AlAgTeSe (space group I212121, no. 24) / PET-OMat-S+D3(BJ) (machine-learned potential) / atomic volume 27 Å^3/atom
BAl4PSb2As2 (space group Pm, no. 6) / MACE-MPA-0 (machine-learned potential) / longitudinal sound velocity vl (polycrystalline) 5.336 km/s / polycrystalline shear wave velocity 2.767 km/s / Debye temperature from elastic constants 324.0 K
YSc3Sb3Te (space group Amm2) / PET-OMat-S (machine-learned potential) / atomic volume 27 Å^3/atom
Si2CN4 (space group Aea2, no. 41), Ir-for-Si substitution (Ir_Si), 1 in 8 / DFT-r2SCAN / cell spin magnetic moment 1 μ_B / max. atomic spin moment ms 0.398 μ_B
Ba2MgCu3As4 (space group P-4m2), neutral C interstitial, 30-atom cell / DFT-r2SCAN / greatest distance moved by any host atom 0.605 angstrom
GaInAg2Sr (space group Imm2, no. 44), (010) facet, 8.9 Å film / rMS-RPBEl (remark: doubtful) / near-Fermi-level density of states (DOS, window half-width ≈ 0.2 eV) 0.378 states/eV per atom
Zn2Ga3Al6 (space group R-3m), neutral Zn vacancy, 44-atom cell / DFT-PBEsol / near-Fermi-level density of states (DOS, window half-width ≈ 0.4 eV) 0.352 states/eV per atom
HgIn4As4Se (space group R3m), (11-20) surface, 8.6 Å film / HISS / theoretical band gap Eg 1.7 eV
Al6Au3Co (space group P3m1, no. 156) / DFT-r2SCAN / near-Fermi-level density of states (DOS, window half-width ≈ 0.4 eV) 0.222 states/eV per atom
Co8Ti (space group I4/mmm, no. 139), neutral missing Co atom (v_Co) (next to 11 Co and 1 Ti), 27-atom cell, Ti-rich / DFT-PBEsol (remark: doubtful) / ΔEf 1.9 eV
BiLuO3 (space group Pnma, no. 62) / HSE12 / theoretical max. energy gap near EF 4.354 eV / theoretical HOMO-LUMO energy gap ΔEHL 4.354 eV
ZnPt3Ti2 (space group C2/m, no. 12), (100) facet, 4.1 Å film / DFT-HSE06 (remark: doubtful: it includes the strain energy of another functional's geometry) / E_surf 1.9 J/m2
Rh2Cr, (010)-oriented film, about 14 Å thick ({10-10} on the underlying hexagonal axes) / DFT-r2SCAN / theoretical band gap Eg 0.0 eV
Pt8Ti (space group I4/mmm, no. 139), Ge-for-Pt substitution (Ge_Pt) (next to 11 Pt and 1 Ti), 6.25% Ge / r2SCAN+SOC / near-Fermi-level density of states (DOS, window half-width ≈ 0.4 eV) 0.677 states/eV per atom
Pt2TiS5Se (space group P3m1, no. 156), As-for-Se substitution (As_Se), 1 in 4 / r2SCAN+D3(BJ) / substitution energy 1.7 eV
HgCd4S4Te (space group Imm2, no. 44), (100) facet, 8.5 Å film / DFT-PBEsol / E_surf 0.3 J/m2
L12 GaFe3 (space group Pm-3m, no. 221) / PBEsol+DMFT / largest long-lived d-shell local moment in the paramagnetic state 1.772 μ_B / largest instantaneous d-shell moment m_inst 2.322 μ_B
PdNiAu2Sn4 (space group P2/m), Al substituting for Sn (6-fold site), 1 in 16 / DFT-HSE06 (remark: doubtful: it includes the strain energy of another functional's geometry) / substitution energy -0.2 eV
Bi8Te3 (space group C2/m, no. 12), Fe-for-Bi substitution (Fe_Bi) (site 4 of 4), 1 in 24 / rVV10 (remark: doubtful) / substitution energy 2.5 eV
PbN3Br (space group P21/m, no. 11) / DSH / theoretical band gap Eg 4.2 eV
Al4CuMo (space group P4/mmm, no. 123) / DFT-r2SCAN / atomic volume 17 Å^3/atom
PtTa5 (space group C2/m, no. 12) / MACE-MPA-0 (machine-learned potential) / bulk modulus B 237 GPa
TlNaO2 (space group I41/amd, no. 141), (101) facet, 12.8 Å film / DFT-PBEsol / E_vac − E_CBM 3.8 eV
CaRu2C2 (space group I4/mmm), (100) surface, 7.5 Å film / DFT-r2SCAN / near-Fermi-level density of states (DOS, window half-width ≈ 0.2 eV) 0.306 states/eV per atom